Calculated properties

When Nb2Sn3S6Se4 (space group P3m1) is calculated with r²SCAN+rVV10, the formation energy is -0.7 eV per atom.